We ran DFT-r2SCAN on iron in an interstitial position in beta-SiC (charge state 0, 2 unpaired spins) and found that its minimum iron–carbon separation r_min is 1.86 Å, its Fe–C stretching force constant for the nearest C atom is 14.6 eV/Å², its 2nd to 4th shortest Fe–C interatomic distance is 2.04 Å, its Fe–C stretching force constant for the 2nd to 4th nearest C atoms is 10.9 eV/Å², its nearest-neighbor Fe–Si distance (3 Si atoms) is 2.24 Å and its force constant k of the Fe–Si stretch (3 nearest Si atoms) is 7.6 eV/Å².